With r²SCAN+D3(BJ)+SOC, we obtain for Pt substituting for Ge (site 2 of 2) in Pd2Ge in P31m (1 in 9) a density of states N(E) averaged over approximately E$_{F}$ ± 0.4 eV of 0.358 states/eV per atom. Calculations on a neutral Au vacancy defect (site 1 of 5) in ordered Ba$_{0.5}$Ca$_{0.5}$Au$_{5}$ in No. 47 (supercell size: 24 atoms) with r²SCAN+D3(BJ)+SOC yield a density of states N(E) averaged over approximately E$_{F}$ ± 0.4 eV of 0.334 states/eV per atom. With r²SCAN+D3(BJ), we obtain for ZrPtS3Se in P3m1 a cell parameter a of 3.641 Å, a unit cell dimension c of 11.20 Å, a density ρ of 5.960 g/cm^3, a mean nearest-neighbor separation of 2.498 Å and a mean interatomic distance between selenium and its 3 nearest neighbouring atoms of 2.484 Å. With GGA-PBEsol, we obtain for LiAgAl2Se4 in I-4 a formation enthalpy of -0.82 eV/atom. Calculations on neutral Hf on the Ti site in Hf$_{2}$Ti$_{3}$Rh in No. 166 (pure-element reservoirs, 24-atom supercell) with r2SCAN meta-GGA yield a ΔE$_{f}$ of 0.33 eV. With GGA-PBEsol, we obtain for BWO in No. 12 a mean interatomic distance between bismuth and its 6 nearest neighbouring atoms of 2.420 Å. Calculations on ordered Zr$_{0.75}$Ti$_{0.25}$N in No. 139 with r2SCAN meta-GGA yield a cell parameter a of 4.517 Å and a unit cell dimension c of 9.022 Å. Calculations on CaYPt$_{2}$ in No. 225 with HSE06 hybrid DFT yield a density of states N(E) averaged over approximately E$_{F}$ ± 0.4 eV of 0.376 states/eV per atom.